Calculated properties

Q: What does HSE06 on r²SCAN geometries give for an In atom (bonded to 5 O; 3.42 Å from the defect) at an O vacancy holding one H (charge -1; as H on metal; the missing O was bonded to 1 In, 1 Ga and 1 Zn; nearest metals In at 1.9 Å, Ga at 2.1 Å, Zn at 2.1 Å, Ga at 2.8 Å and Ga at 3.2 Å) in InGaZnO₄ in the amorphous state (remark: such values missed their lab check, which had only other elements; a learned potential made the glass; it may ionize in a larger cell; metals trap two of the electrons, and in HSE06 such forms are almost never as stable as charge +1; the sign means little, as η is near 1)?
A: The C_Q (e²qQ/h) of ¹¹⁵In is 120 MHz.

Task: estimate the ωB97X-D3(BJ) result for the gas-phase oxidative addition Mo(C6H6)(CO)2 + SiH4 → MoH(C6H6)(SiH3)(CO)2 (remark: the bond is only partly broken in the product).
Answer: Mo Hirshfeld charge (product) 0.21 e

Task: estimate the LAK ΔSCF on r²SCAN geometries result for an O atom (neighbours Ga at 1.82 Å (which has 4 O), Ga at 1.86 Å (4 O), Zn at 2.03 Å (4 O)) in a-InGaZnO (In:Ga:Zn = 1:1:2) (quenched, defect-free, sample ID 5) (remark: not checked against measurements; a learned potential made the glass).
Answer: XPS chemical shift ΔEb of the O 1s level relative to its mean in the defect-free film 0.76 eV

Q: What does HSE06 give for F substituting for O in a TiN(001)/monoclinic ZrO₂(010)/TiN(001) stack (in m-ZrO₂, 9.8 Å from the outermost atomic plane of the electrode at interface 1, coordinated by 3 Zr, 9.2×10¹³ cm⁻²) (remark: one site in one model; includes a wider rearrangement of the stack; not checked against measurements)?
A: The formation energy with the electron reservoir at the electrode Fermi level and F₂ and O₂ molecules as the atomic reservoirs is 0.55 eV.

Task: estimate the LAK on r²SCAN geometries result for an O atom (bonded to 5 Zn; to 1 In and 3 Zn without the defect; 2.54 Å from the defect) at interstitial H (charge -1; as H on metal; nearest metals Zn at 1.7 Å, Zn at 1.9 Å, In at 2.5 Å, Zn at 2.6 Å and Zn at 2.7 Å) in amorphous In-Zn oxide (In:Zn = 1:5) (remark: such values missed their lab check; a learned potential made the glass; usually not the lowest form at this charge; the sign means little, as η is near 1).
Answer: ¹⁷O quadrupolar coupling constant C_Q -1.09 MHz

Q: What does r2SCAN give for the F dopant at the O site of amorphous In-Ga-O with cation ratio In:Ga = 1:2 (parent site O, CN = 3: Ga 1.78 Å, In 2.05 Å, In 2.12 Å, Fermi level: CBM, references: ½F₂, ½O₂) (remark: a learned potential made the glass; not checked against measurements; one site in one model)?
A: The energy required to form the defect in charge state +1 is -0.83 eV.

Q: What does r²SCAN ΔSCF on HSE06 geometries give for a Si atom (bonded to 2 O at 1.62 Å, 1 N at 1.70 Å and 1 Si at 2.39 Å; bonded to the added N; 0.9 Å into the Si from the interface) at a regular Si-Si bond with added NH (charge 0; 1.4 Å into the Si from the interface) in a stack of SiO₂ film on the Si(001) substrate in model 2 (remark: atoms' shifts narrowly missed their lab check; one small model of the interface; the frozen core made Si's shifts 12% too large in test molecules)?
A: The BE(Si 2p) − mean BE(Si 2p inside defect-free Si) is 2.14 eV.

Task: estimate the r2SCAN result for Taᵢ in beta-Si₃N₄ [P6₃/m] (most favourable atomic arrangement for each defect charge) (remark: the supercell may bias an open shell's anisotropy; not checked against measurements).
Answer: lowest principal value of the force dipole tensor at defect charge q = +2, Fermi level at the top of the valence band (positive when it dilates the crystal) 4.6 eV, median eigenvalue of Pij for q = +2 and EF = Ev (positive = lattice expansion) 7.2 eV and P1 in the +2 charge state for EF = Ev (elastic dipole principal values ordered P1 ≥ P2 ≥ P3, positive for dilatation of the crystal) 7.2 eV

Task: estimate the rev-vdW-DF2 result for CH3CHCH adsorbed on Al-terminated θ-CuAl2(001) (remark: this method missed its lab check).
Answer: formation energy with CH₄(g) and H₂(g) as reference states 1.89 eV

Q: What does ωB97M-V without VV10//ωB97X-D3(BJ) give for gaseous WH5 (name: tungsten pentahydride) (remark: not checked against measurements)?
A: The electronic contribution to the mean static polarizability is 7.27 Å3.

Task: estimate the LDA on r²SCAN+rVV10 geometries result for an unsupported (111) nanosheet comprising 5 cationic layers of orthorhombic Pca21-ZrO₂ (polarization along c, 1 Cl⁻ adsorbed on the positive surface and 1 H⁺ on the negative surface per 46 Å² cell) (remark: not checked against measurements; sensitive to the arrangement of H).
Answer: vacuum level (VL) offset of the +P face with respect to the −P face 1.20 eV

Task: estimate the r²SCAN on r²SCAN+rVV10 geometries result for a C atom (bonded to 2 C and N) of intact adsorbed aniline on bare monoclinic HfO2(001) (coverage 0.95 per nm²) (remark: the surface is metastable, as it has a lower form).
Answer: Bader effective charge of carbon in the ground state 0.32 e, Bader charge of C with the core hole (hole charge included) -0.88 e and increase in the adsorbate's Bader electron population with the core hole (an overestimate of the charge transfer) 0.11

Task: estimate the PBE0-D3(BJ)/SMD//B3LYP-D4 result for Si-Si cleavage by F⁻(aq) in SiGe modeled as the Si(GeH₃)₂(OH)-SiH₃ cluster (extra explicit waters: 3, etchant: 1 M, mechanism: associative, path: alternative to the lowest found) (remark: this method missed its lab check).
Answer: maximum Gibbs energy rise from the reactants or any minimum to a later transition state at 25 °C 79.5 kJ/mol

Q: What does transition-state theory on optB88-vdW//r²SCAN+rVV10 give for the reaction O-H* + Mo(C6H6)2 → O-Mo(C6H6)(C6H6·H)* at a full inhibitor layer of bis(dimethylamino)dimethylsilane (bound by SiMe2(NMe2)2 + H* → SiC4H12N* + C2H7N; 2.1 per nm²) on a-SiO₂ with an OH site density of 4.1 sites/nm² (10 Pa gas pressure, 1.45 nm² cell) (remark: not checked against measurements; one patch of a glass that a learned potential made; the slab has a lower form; with estimated vibrations)?
A: The log10 of the surface reaction rate constant relative to the adsorbed state, k in s⁻¹, T = 250 °C is -9.8.

Task: estimate the rev-vdW-DF2//r²SCAN+rVV10 result for thiophene adsorbed on a free monolayer of MoS2 (adsorbed as the whole molecule, 0.72 per square nanometre) (remark: not checked against measurements).
Answer: adsorption energy (negative if bound) -0.45 eV

Task: estimate the r²SCAN+rVV10//rev-vdW-DF2 result for the reaction Mo(PhEt)2* → Mo(PhEt)* + PhEt* on Mo(110) precovered with 4.6 H per nm² (1.75 nm² cell, PhEt: ethylbenzene) (remark: the same calculation in rev-vdW-DF2 missed its lab check on clean surfaces' barriers; the path may rise further; any barrier to entering the layer is left out; only an estimate, as no saddle converged).
Answer: energy of the activated complex relative to the reactant in the gas phase -1.18 eV

Q: What does HISS give for O vacancy near the amorphous Al₂O₃/amorphous InGa₃Zn₂O₈ interface (at a depth of 2.0 Å in amorphous Al₂O₃ from interface 1) (remark: one site in one model; shallow levels aren't counted; includes a wider rearrangement of the stack; a lower structure may be missing)?
A: The q for E_VBM ≤ EF ≤ E_CBM in a-InGa₃Zn₂O₈ is 2 e.

Task: estimate the PBEsol result for Gd/Sc co-doped Hf₀.₅Zr₀.₅O₂ (3.12/3.12 cat.%, antipolar o-phase, Pbca) with 1.56% of its O sites vacant for charge balance (unstressed, disorder represented by a single Hf₁₅Zr₁₅GdScO₆₃ quasirandom cell) (remark: not checked against measurements).
Answer: smallest of the three pseudocubic lattice parameters 5.014 Å, middle pseudocubic lattice parameter 5.080 Å and length of the longest pseudocubic cell edge 5.238 Å

Q: What does RPBE//rev-vdW-DF2 give for the (3 1 0) facet of cobalt silicide (CoSi) [P2₁3] (outer planes as cut: Co/Si/Co/Co at depths of 0.0/0.3/0.4/0.5 Å) (remark: not checked against measurements)?
A: The work function Φ is 4.30 eV.
Measurements on CoSi (P213) find a work function of 4.87 eV (polycrystal).

Q: What does r²SCAN with HSE06 band edges give for In_Al in α-Al₂O₃ (under the most favourable growth conditions for the dopant, Δμ_In = -2.98 eV and Δμ_Al = -6.62 eV relative to the elemental phases) (remark: not checked against measurements)?
A: The E_f(q = 0, EF = E_VBM) is 1.43 eV, the E_f(q = -1, EF = E_VBM) is 8.95 eV, the E_f(q = -2, EF = E_VBM) is 16.47 eV and the defect formation enthalpy with the Fermi energy at midgap is 1.43 eV.

Q: What does transition-state theory on rev-vdW-DF2//r²SCAN+rVV10 give for the reaction MoCl5 → MoCl4* + Cl* at a full inhibitor layer of butanethiol (bound by BuSH + OH* → C4H9S* + H2O; 4.1 per nm²), less one molecule per cell, on amorphous MoO₃, OH coverage 4.1 nm⁻² (native MoOx model) (10 Pa gas pressure, 1.46 nm² cell) (remark: not checked against measurements; a structure isn't fully relaxed; from a constrained structure, not a true saddle; may be too low, as electrons probably enter the slab's coarsely sampled conduction band; one patch of a glass that a learned potential made; with estimated vibrations)?
A: The log10 of the surface reaction rate constant relative to the adsorbed state, k in s⁻¹, T = 400 °C is 7.6.

Task: estimate the ωB97X-D3(BJ) result for gaseous HfHCl3⁺ (doublet, cation of: trichlorohydridohafnium).
Answer: ZPE 0.237 eV, min. harmonic vib. freq. 30 cm^-1 and maximum harmonic wavenumber ν̃_max 1368 cm^-1

Q: What does ωB97M-V//ωB97X-D3(BJ) give for F atom loss on electron ionization of gaseous MoHF₅ leaving a rearranged MoHF₄⁺ cation and 2 free electrons (remark: not checked against measurements; spin-contaminated; lacks the spin-orbit correction)?
A: The thermochemical threshold Eth(0 K) is 12.52 eV.

Task: estimate the ωB97X-D3(BJ) result for gaseous SnMe(vinyl)⁺ (doublet, cation of: methyl(vinyl)tin).
Answer: length of the shortest bond between central Sn and ligand C 2.094 Å, maximum Sn–C distance (central atom to ligand) 2.134 Å and θ_C-Sn-C 119 deg